[transition-state theory on rev-vdW-DF2//r2SCAN+rVV10] clean (110) facet of W, reaction HfCp(NMe2)3 → C11H22HfN3* + H* (by C-H scission; HfCp(NMe2)3 = (cyclopentadienyl)tris(dimethylamido)hafnium) at a full inhibitor layer of CF3COOH (bound by CF3COOH → C2OF3* + O* + ½ H2; 3.4 per nm²), cell footprint 1.48 nm², gas pressure set to 10 Pa (remark: not checked against measurements; a product has no bond to the surface, and might desorb; with estimated vibrations): log10 of the reverse rate constant in s⁻¹ (250 °C) = 7.4